Simulation summary

## a Zn vacancy with added H near the interface of amorphous Al2O3 on amorphous InGaZn4O7, 2.4 Å into the amorphous InGaZn4O7 from interface 1
HISS results
remark: one site in one model; the same calculation in HSE06 missed its lab check
transition level above valence band of amorphous InGaZn4O7 (+1/-1): 1.49 eV

## near-interfacial V_O in an amorphous HfO2/InGaZn4O7 bilayer, both layers amorphous, 0.2 Å from interface 1 in a-HfO2, coordinated by 2 Hf and 1 Zn
HISS results
remark: one site in one model; one charge is only metastable; the defect moves or rebonds away from this site; includes a wider rearrangement of the stack; not converged with the cell's size; a lower structure may be missing; the same calculation in HSE06 missed its lab check
transition level above valence band of amorphous InGaZn4O7 (+2/+1): 6.03 eV